DFT results

cubic SrTiO3 (Pm-3m), interstitial H, with the pure elements as reservoirs by HSE06 (remark: a lower state may be missing; not checked against measurements) → defect formation energy at mid-gap -0.51 eV, most stable charge state with the Fermi level at midgap 1 e, defect formation energy of the +1 charge state for EF at the valence band edge -2.17 eV
α-tin(II) oxide (P4/nmm), aluminum at an interstitial site (Al(i)), chemical potentials referenced to the elemental phases by rev-vdW-DF2 with HSE06 band edges (remark: an unsure finite-size correction; a lower state may be missing; not checked against measurements) → defect formation energy at mid-gap 0.58 eV, most stable charge state with the Fermi level at midgap 1 e